Simulation summary

HF adsorbate on Cl-modified α-cristobalite SiO2(101) (Cl: 4.9 nm⁻²), undissociated, 0.61 molecules/nm² by r2SCAN+rVV10 (remark: not checked against measurements) → adsorption energy, defined as E(adsorbate/surface) − E(surface) − E(free adsorbate) -0.28 eV
CO adsorbed on bare Si(100), with buckled dimers (p(2×2)), coverage 0.85 per nm², intact by ωB97M-V//r2SCAN+rVV10 (remark: the same calculation in r2SCAN+rVV10 missed its lab check) → adsorption energy, defined as E(adsorbate/surface) − E(surface) − E(free adsorbate) -0.74 eV
β-Si3N4(0001) surface bearing 6.0 NH2 and 6.0 NH per nm², with adsorbed H2O, undissociated, 0.67 molecules/nm² by CCSD(T)-corrected RPA+rSE//r2SCAN+rVV10 (remark: not checked against measurements) → adsorption energy, defined as E(adsorbate/surface) − E(surface) − E(free adsorbate) -0.43 eV
N2H4 on F-precovered Mo(110) (7.1 F/nm²), in-plane cell area 1.12 nm² by RPBE//rev-vdW-DF2 (remark: the same calculation in rev-vdW-DF2 missed its lab check on clean surfaces; the layer rearranges into a higher form than its reference, and a lower one may exist) → energy of adsorption (negative = exothermic) -0.81 eV, change in E_ads with respect to the pristine surface (positive = less strongly bound) 0.10 eV
MeOH adsorbed on aminated monoclinic HfO2(001), with 3.8 bridging NH2 and 3.8 bridging OH per nm², coverage 0.95 per nm², intact by ωB97M-V//r2SCAN+rVV10 (remark: not checked against measurements; the surface is metastable, as it has a lower form) → adsorption energy, defined as E(adsorbate/surface) − E(surface) − E(free adsorbate) -1.05 eV
Al(iPr)3 adsorbed on hydroxylated α-Al2O3(0001), with 15.3 bridging OH per nm², undissociated, 0.73 molecules/nm² by HSE06-D3//r2SCAN+rVV10 (remark: not checked against measurements) → adsorption energy, defined as E(adsorbate/surface) − E(surface) − E(free adsorbate) -1.74 eV
MoO2Cl2 adsorbed on a bare MgO(100) slab, undissociated, 0.71 molecules/nm² by RPBE-D3//r2SCAN+rVV10 (remark: not checked against measurements; a bond of the surface opens) → adsorption energy, defined as E(adsorbate/surface) − E(surface) − E(free adsorbate) -1.65 eV
Me2S adsorbed on bare Cu(111), undissociated, 1.14 molecules/nm² by r2SCAN+rVV10 (remark: this method missed its lab check) → adsorption energy, defined as E(adsorbate/surface) − E(surface) − E(free adsorbate) -1.08 eV
C2H6_ads on ruthenium (0001) by rev-vdW-DF2 (remark: this method missed its lab check) → energy of adsorption (negative = exothermic) -0.27 eV, energy of formation from CH4(g) and H2(g) 0.44 eV
C2H2 adsorbed on TiN(111), with a full layer of NH in the places of the next N, coverage 1.08 per nm², intact by rev-vdW-DF2 (remark: not checked against measurements; an idealized termination) → adsorption energy, defined as E(adsorbate/surface) − E(surface) − E(free adsorbate) -0.76 eV